r2SCAN molecular dynamics gives the recoil ejection of Al from the surface of Cl/NiAl(110) at a coverage of 4.3 atoms/nm² on the initially bare surface (kick along the outward normal to the Al atom, which has 6 Al-Ni, 4 Al-Al and 1 Al-Cl bonds to the surface and lies 1.92 Å below the highest atom, 0.92 nm² cell at 0 K, one trajectory after a recoil of 9.264 eV) a rise of the Al (at 62.24 fs) of 3.51 Å, a rise of the Al (at 75.4 fs) of 4.03 Å, a rise of the Al (at 89.4 fs) of 4.53 Å, a rise of the Al (at 104.1 fs) of 5.00 Å, a rise of the Al (at 121.49 fs) of 5.51 Å and a rise of the Al (at 141.69 fs) of 6.06 Å. TASK on r2SCAN+rVV10 geometries predicts that a metal–ferroelectric–metal stack (Pca2_1 Hf0.5Zr0.5O2 (001) film, TaC (001) electrodes, short-circuited) (cation-ordered monodomain film of 8 cation layers, rocksalt TaC electrodes strained to the film lattice, sharp interfaces, P relative to cubic fluorite) (remark: not checked against measurements; the electrode is strained by up to 5.3%) has an out-of-plane electric field in the film (negative if it opposes the polarization) of -8.9 MV/cm. r2SCAN+rVV10 gives the reaction Si-H + H2S → Si-SH + H2 of one molecule with one Si-H bond in hydrogenated amorphous silicon, with 10% H (modelled as H12Si108) (at one 1.49 Å bond picked as typical, with the attacked Si bonded to 1 H and 3 Si, and the leaving H to 1 Si, in the product) (remark: a learned potential made the glass) a Bader charge of the attacked Si of 0.37 e and a Bader charge of the molecule's S of -0.67 e. DD-PBE0 on HSE06 geometries predicts that a H interstitial paired with Ta replacing Zr in monoclinic zirconium oxide (charge -1, spin 1/2, about C1 symmetry, nucleus: O with 3 Zr at 2.15 to 2.20 Å, 1 H at 2.25 Å and 1 Ta at 2.25 Å, 2.25 Å from the atom with the most spin) has an isotropic ¹⁷O hyperfine coupling a of 1.97 MHz, an axial ¹⁷O hyperfine coupling b (A∥ = a + 2b) of -2.25 MHz, a quadrupole coupling eQVzz/h of ¹⁷O of 0.88 MHz and a net spin on the atom (in its Voronoi cell) of 0.021 electrons. HSE06 on r2SCAN geometries predicts that a Ga atom (bonded to 5 O; 3.43 Å from the defect) at an O vacancy holding one H (charge +1; as H on metal; the missing O was bonded to 3 Ga; nearest metals Ga at 1.7 Å, Ga at 2.1 Å, Ga at 2.2 Å, Ga at 3.4 Å and Ga at 3.6 Å) in amorphous In-Ga oxide (In:Ga = 1:5) (remark: such values missed their lab check; a learned potential made the glass; the structure isn't a minimum in HSE06; the sign means little, as η is near 1) has a quadrupole coupling C_Q of ⁷¹Ga of -19.1 MHz. optB88-vdW//rev-vdW-DF2 predicts that Al(CH3) adlayer on the Ir(100) surface (cell cross-section 1.19 nm^2) (remark: not checked against measurements; lies above a mixture of thinner and denser layers in rev-vdW-DF2) has a mean formation energy per adsorbate (3.4 per nm², against Al(s), CH4(g) and H2(g)) of -2.41 eV and a mean formation energy per adsorbate (5.0 per nm², against Al(s), CH4(g) and H2(g)) of -2.44 eV. r2SCAN predicts that In at the Mo(110)/TiN(111) coincidence interface with Ti-terminated TiN (interfacial solute density of one atom per 0.98 nm², 14:13 surface cells in coincidence at 0.8°, TiN side strained by 0.2% and -2.7%) (remark: this method missed its lab check; an idealized interface, with no sites tried inside the TiN) has a Rice-Wang change in the work of separation per solute atom (negative if embrittling) (solute on the TiN fracture surface) of -0.88 eV and a change in the work of separation per area (solute on the TiN fracture surface) of -0.14 J/m². PBEsol on HSE06 geometries predicts that Lu on Hf's site next to Lu on Hf's site in monoclinic HfO2 (P21/c) (charge -1, spin 1/2, about C1 symmetry, nucleus: O with 2 Hf at 2.00 to 2.12 Å and 1 Lu at 2.15 Å, 2.85 Å from the atom with the most spin) (remark: this charge is never the stable one) has an isotropic ¹⁷O hyperfine coupling a of -6.55 MHz, an axial ¹⁷O hyperfine coupling b (A∥ = a + 2b) of -9.55 MHz, a quadrupole coupling eQVzz/h of ¹⁷O of -1.23 MHz and a net spin on the atom (in its Voronoi cell) of 0.061 electrons. r2SCAN gives diamond (space group Fd-3m) doped with 0.781 at.% substitutional boron on carbon sites (1.4×10²¹ atoms/cm³) (periodic neutral impurities, r2SCAN lattice of the undoped host, spin-orbit coupling neglected) (remark: not checked against measurements) a shift of the valence band edge on doping (aligned at the host's cores) of 0.168 eV, a spectral weight kept by the valence band edge of 94 %, a share of the valence band edge on B of 3.1 %, a shift of the conduction band edge on doping (aligned at the host's cores) of 0.063 eV, a spectral weight kept by the conduction band edge of 99 % and a share of the conduction band edge on B of 0.4 %. r2SCAN+rVV10 gives a slab model of the orthorhombic Pca21 HfO2 (100) surface (free-standing, 6 cation layers) (clean 1×2 slab, polar direction c, 1 V_O and 2 substitutional Al on Hf sites per 51 Å² cell, dopants in cation layer 1 (surface)) (remark: not checked against measurements; the doped film is only metastable) a mean change on doping in the bond vectors of cation layer 1 (counted from the face near the dopants) of 0.68 Å, a mean change on doping in the bond vectors of cation layer 2 (counted from the face near the dopants) of 0.16 Å, a mean change on doping in the bond vectors of cation layer 3 (counted from the face near the dopants) of 0.05 Å, a mean change on doping in the bond vectors of cation layer 4 (counted from the face near the dopants) of 0.02 Å, a mean change on doping in the bond vectors of cation layer 5 (counted from the face near the dopants) of 0.01 Å and a mean change on doping in the bond vectors of cation layer 6 (counted from the face near the dopants) of 0.01 Å. r2SCAN ΔSCF predicts that an O atom (of a hydroxyl; neighbours Ga at 2.05 Å (which has 6 O), In at 2.15 Å (6 O); H at 0.973 Å; 0.97 Å from the defect) at interstitial H (charge +1; as a hydroxyl; nearest metals Ga at 2.2 Å, In at 2.6 Å, In at 3.0 Å, Ga at 3.1 Å and In at 3.2 Å) in a-In-Ga-O (cation ratio In:Ga = 3:1) (remark: a learned potential made the glass; without the cell's charged background, about 0.2 eV higher per unit of positive charge) has a core-level O 1s binding-energy shift (relative to its element's mean in the defect-free film) of 1.46 eV. ωB97X-D3(BJ) gives the silyl-transfer reaction CoCl2 + SiH2Cl2 → Co(SiHCl2)Cl + HCl in the gas phase a Co-Cl distance (reacting bond in the first reactant) of 2.09 Å, a Co-Cl Mayer bond order (reacting bond in the first reactant) of 1.13, a Hirshfeld charge on the Co in the first reactant of 0.44 e, a H-Si distance (reacting bond in the second reactant) of 1.47 Å and a H-Si Mayer bond order (reacting bond in the second reactant) of 0.94. HSE06+D3(BJ) gives a Se vacancy with added F near the interface of h-BN on monolayer WSe2 (1.6 Å into the monolayer WSe2 from interface 1) (remark: one site in one model) a net spin moment (charge state -1) of 0.00 μB, a length of the F atom's shortest bond, to W (charge state -1) of 2.170 Å and an intrinsic atomic orbital (IAO) charge of the F atom (charge state -1) of -0.55 e. PBEsol ΔSCF on r2SCAN+rVV10 geometries predicts that an O atom (bonded to S) of intact adsorbed SO2 on Ru(0001)-(2×2) with 0.25 ML of O in hcp sites (adsorption density 0.99 nm⁻²) has a core-level O 1s binding energy (from the Fermi level, calibrated to one measured line) of 530.21 eV. r2SCAN with a full core hole gives the O atom (of those within 4 Å) whose 1s level changes most at an O vacancy (charge +2) in InGaZnO4 quenched into the amorphous state at 270 K ps⁻¹ (remark: such values missed their lab check; a learned potential made the glass; some sites aren't minima in HSE06; some sites include a lasting rearrangement of the glass) a centroid of the O K-edge absorption (over 528 to 548 eV, with 1 eV broadening, calibrated to ZnO's measured peak, mean over the 4 sites where it's bonded to 2 In and 1 Ga) of 538.45 eV, a centroid of the O K-edge absorption (over 528 to 548 eV, with 1 eV broadening, calibrated to ZnO's measured peak, mean over the 3 sites where it's bonded to 2 In and 2 Zn) of 538.42 eV, a centroid of the O K-edge absorption (over 528 to 548 eV, with 1 eV broadening, calibrated to ZnO's measured peak, mean over the 6 sites where it's bonded to 1 In and 2 Ga) of 538.50 eV, a centroid of the O K-edge absorption (over 528 to 548 eV, with 1 eV broadening, calibrated to ZnO's measured peak, mean over the 5 sites where it's bonded to 1 In, 1 Ga and 2 Zn) of 538.49 eV, a shift of the onset of the O K-edge absorption (relative to the same atom without the defect, mean over 34 sites) of -0.09 eV and a shift of the onset of the O K-edge absorption (relative to the same atom without the defect, lowest of 34 sites) of -1.40 eV. DD-PBE0 on HSE06 geometries predicts that Cr replacing Ti in rutile titania (charge 0, spin 1, about C2 symmetry, nucleus: O with 2 Ti at 1.90 to 2.01 Å and 1 Cr at 1.93 Å, 1.93 Å from the atom with the most spin, mean of 2 alike) has an isotropic ¹⁷O hyperfine coupling a of 1.94 MHz, an axial ¹⁷O hyperfine coupling b (A∥ = a + 2b) of -2.06 MHz, a quadrupole coupling eQVzz/h of ¹⁷O of -2.62 MHz and a net spin on the atom (in its Voronoi cell) of 0.009 electrons. r2SCAN+rVV10 predicts that perovskite (BaZrO3)_8 containing 1 substitutional Cd at Ba positions (stress-relaxed, space-group Pm, pseudocubic cell edges a ≤ b ≤ c) (remark: not checked against measurements; includes local shifts around the defects) has a mean polar displacement of Zr along a of 0.000 Å, a mean polar displacement of Zr along b of 0.021 Å and a mean polar displacement of Zr along c of 0.042 Å. PBEsol ΔSCF on r2SCAN+rVV10 geometries gives a surface Co atom (bonded to 9 Co, and to Cl of the adsorbate; 0.1 Å above the adsorbate-free surface's top heavy atom; one of 6 alike) beside reacted AlMeCl2 (split into CH3Al (on Co) and 2 × Cl (on Co)) on bare Co(0001) (coverage 1.19 per nm²) (remark: its lab check passed, but had no case like this; other products may be lower; about the mean of a spin-split line) a core-level Co 2p3/2 binding-energy shift (relative to the substrate's own line) of -0.22 eV. HSE06 on r2SCAN geometries predicts that an O atom (of a hydroxyl; neighbours Zn at 1.97 Å (which has 4 O), In at 2.17 Å (6 O), In at 2.60 Å (6 O); H at 0.975 Å; 0.98 Å from the defect) at interstitial H (charge -1; as a hydroxyl; nearest metals Zn at 2.4 Å, In at 2.6 Å, Ga at 2.6 Å, In at 2.7 Å and In at 2.9 Å) in non-crystalline In–Ga–Zn oxide with [In]:[Ga]:[Zn] = 3:1:1 (remark: such values missed their lab check; a learned potential made the glass; metals trap two of the electrons, and in HSE06 such forms are almost never as stable as charge +1; includes a lasting rearrangement of the glass) has a quadrupole coupling C_Q of ¹⁷O of -5.22 MHz and a field-gradient asymmetry η of 0.26. HSE06 ΔSCF predicts that an As atom (bonded to 1 F at 1.89 Å, 1 Ga at 2.41 Å and 1 In at 2.65 Å; bonded to the added F; 0.7 Å into the In0.5Ga0.5As from the interface) at an As dangling bond (backed by two Ga and one In) with added F (charge 0; 0.9 Å into the In0.5Ga0.5As from the interface) in a stack of Al2O3/In0.5Ga0.5As(110) (remark: atoms' shifts narrowly missed their lab check; one small model of the interface; the alloy is an ordered stand-in) has a core-level As 3d binding-energy shift (relative to the same atom without the defect) of 0.79 eV. r2SCAN gives antisite P on the In sublattice paired with Cd replacing In in ZB indium(III) phosphide (charge -1, C1 symmetry, local vibrational mode: the 10th highest of 10, in a phonon gap) a share of the mode's kinetic energy (on the defect's P) of 0.24, a share of the mode's kinetic energy (on a P 2.28 Å from the defect's P) of 0.23, a share of the mode's kinetic energy (on a nearby In, the higher in share of 2 such) of 0.07, a share of the mode's kinetic energy (on a P 2.26 Å from the defect's P) of 0.07, a share of the mode's kinetic energy (on a nearby In, the lower in share of 2 such) of 0.06 and a share of the mode's kinetic energy (on a P 2.23 Å from the defect's P) of 0.06. r2SCAN predicts that an In atom (bonded to 5 O; 3.96 Å from the defect) at an O vacancy holding one H (charge +1; as H on metal; the missing O was bonded to 2 In and 1 Ga; nearest metals Ga at 2.0 Å, In at 2.3 Å, In at 2.7 Å, Zn at 3.7 Å and Ga at 3.8 Å) in non-crystalline In–Ga–Zn oxide with [In]:[Ga]:[Zn] = 10:1:1 (remark: such values missed their lab check, which had only other elements; a learned potential made the glass; the sign means little, as η is near 1) has a quadrupole coupling C_Q of ¹¹⁵In of 197 MHz and a field-gradient asymmetry η of 0.98. PBEsol (partly with r2SCAN force constants) + T-matrix and Boltzmann transport predicts that Mn replacing Sn in cassiterite (stannic oxide) (neutral defect with 3 unpaired electrons, concentration 1 × 10²⁰ cm⁻³) (remark: the same calculation in r2SCAN missed its lab check; leaves out scattering by the defect's spin or reorientation) has a mean phonon-defect scattering rate from the force-constant change alone (1.5 THz) of 0.15 ns⁻¹, a mean phonon-defect scattering rate from the force-constant change alone (2 THz) of 0.68 ns⁻¹, a mean phonon-defect scattering rate from the force-constant change alone (3 THz) of 17 ns⁻¹, a mean phonon-defect scattering rate from the force-constant change alone (4 THz) of 30 ns⁻¹, a mean phonon-defect scattering rate from the force-constant change alone (6 THz) of 29 ns⁻¹ and a mean phonon-defect scattering rate from the force-constant change alone (8 THz) of 67 ns⁻¹. r2SCAN+rVV10 on rescaled rev-vdW-DF2 geometries predicts that iridium substituting for a single silicon atom 3.5 Å beneath the nickel-terminated (100) surface of delta-Ni2Si (indices refer to a cell with b < a < c) (remark: the same calculation in rev-vdW-DF2 missed its lab check on pure metals; the clean slab may be magnetic) has a substitution energy (Ir taken from solid Ir, Si returned to solid Si) of 2.99 eV. rev-vdW-DF2 gives the reaction ZrBr2* → ZrBr* + Br* on Si-terminated ZrSi2(021) (axes c < a < b) a Zr-Br distance in the transition state (breaking bond) of 3.17 Å, a magnitude of the transition state's imaginary frequency (rigid slab) of 72 cm-1, a net Bader charge on the adsorbate in the transition state of 0.31 e and a zero-point correction to the forward barrier of -0.01 eV. r2SCAN ΔSCF predicts that a Pt atom (bonded to 9 Pt at 2.69 to 2.84 Å; 2.7 Å from the defect's centre; in the electrode's outer plane) at F on O's site (2.4 Å into the monoclinic HfO2(010) from the electrode's outer plane) in a stack of m-HfO2(010) clad between Pt(111) electrode layers (remark: atoms' shifts narrowly missed their lab check; one small model of the interface) has a core-level Pt 4f binding-energy shift (relative to the same atom without the defect) of -0.47 eV. r2SCAN+rVV10//rev-vdW-DF2 predicts that the reaction Mo(N(CH3)2)2* → Mo(N(CH3)2)* + N(CH3)2* on Mo/Si-terminated tetragonal MoSi2(110) (remark: the same calculation in rev-vdW-DF2 missed its lab check) has an activation barrier from the adsorbed reactant of 1.67 eV. r2SCAN on r2SCAN+rVV10 geometries gives a surface Si atom (bonded to 3 C, and to C of the adsorbate; 0.1 Å above the adsorbate-free surface's top heavy atom) beside reacted GaMe3 (split into C2H6Ga (on C) and CH3 (on Si)) on bare 4H-SiC(11-20) (coverage 0.93 per nm²) (remark: other products may be lower) a Bader charge of Si (ground state) of 2.77 e and a Bader charge of Si (with the core hole, counting its charge) of 1.79 e. DD-PBE0 on HSE06 geometries gives C on N's site next to C on N's site in wurtzite AlN (P63mc) (charge +3, spin 1/2, about Cs symmetry, nucleus: Al with 3 N at 1.81 to 2.19 Å, 2 C at 1.93 to 2.24 Å and 2 Al at 2.61 Å, 2.24 Å from the atom with the most spin) (remark: the sign means little, as η is near 1) a quadrupole coupling eQVzz/h of ²⁷Al of -20.0 MHz. ωB97M-V//ωB97X-D3(BJ) gives gaseous Zr(tBu)(OMe)3 (name: (tert-butyl)trimethoxozirconium) (remark: the ion is at best metastable) a Zr 4d share of the extra electron's orbital in the relaxed anion of 60 %, a Zr 5s share of the extra electron's orbital in the relaxed anion of 25 %, a O 2p share of the extra electron's orbital in the relaxed anion of 4 %, a share of the extra electron's orbital in the relaxed anion that lies outside the free atoms' occupied shells of 7 % and a root-mean-square radius of the extra electron's orbital in the relaxed anion of 2.1 Å. PBEsol predicts that the band of the Si-O stretch of OH bonded to Si (5 modes per cell) at the reacting site before the step O-H* + SiMe3(NMe2) → O-SiMe3* + HNMe2 on Si(111), with one OH on each top Si atom (1.2 nm² cell) (remark: an idealized termination) has a mean length of the stretching bonds of 1.680 Å. r2SCAN ΔSCF on r2SCAN+rVV10 geometries predicts that a surface O atom (bonded to H, and to Zr of the adsorbate; donating an H bond to Cl; level with the adsorbate-free surface's top heavy atom) beside reacted ZrCl4 (split into Cl3HOZr (with OH from the slab, on O) and Cl (on Ge)) on Ge(100)-(2×1):H,OH with one of each on every dimer and all OH along the same edge of the row (adsorption density 0.78 nm⁻²) (remark: its lab check passed, but had no case like this; other products may be lower) has a core-level O 1s binding energy (from the vacuum level of the adsorbate-free surface, calibrated to one measured line) of 536.00 eV.